{"formula": "La4NbAs2Te", "sg": "P2/m", "xc": "DFT (r2SCAN)", "average nearest-neighbor distance at the 6-coordinate Nb site [angstrom]": 3.127}
{"formula": "Pt2Nb2MoWS12", "sg": "C2", "xc": "rev-vdW-DF2", "average nearest-neighbor distance at the 6-coordinate Nb site [angstrom]": 2.495}
{"formula": "monoclinic TiNbSn2S8", "sg": "P2/m", "xc": "r2SCAN+D3(BJ)", "average nearest-neighbor distance at the 6-coordinate Nb site [angstrom]": 2.475}
{"formula": "NbSeS", "sg": "Pm", "xc": "r2SCAN+D3(BJ)", "average nearest-neighbor distance at the 6-coordinate Nb site [angstrom]": 2.533}
{"formula": "monoclinic NbW2S6", "sg": "Cm", "xc": "r2SCAN+D3(BJ)", "average nearest-neighbor distance at the 6-coordinate Nb site [angstrom]": 2.451}
{"formula": "monoclinic BaLaFeNbO6", "sg": "Cm", "xc": "DFT (r2SCAN)", "average nearest-neighbor distance at the 6-coordinate Nb site [angstrom]": 2.002}
{"formula": "monoclinic ZrW2NbC4", "sg": "C2/m", "xc": "DFT (r2SCAN)", "average nearest-neighbor distance at the 6-coordinate Nb site [angstrom]": 2.244}
{"formula": "monoclinic NbSn2S3Te2Se", "sg": "Cm", "xc": "rev-vdW-DF2", "average nearest-neighbor distance at the 6-coordinate Nb site [angstrom]": 2.577}